Simulation summary

r²SCAN+rVV10 gives an Au monomer on bare RuAl(110) (not reacted with the substrate) (remark: this method missed its lab check; the program warned about an electronic state; the slab's magnetism may be an artefact) an adatom adsorption energy vs. free atom, sign chosen so that positive means bound of 3.67 eV.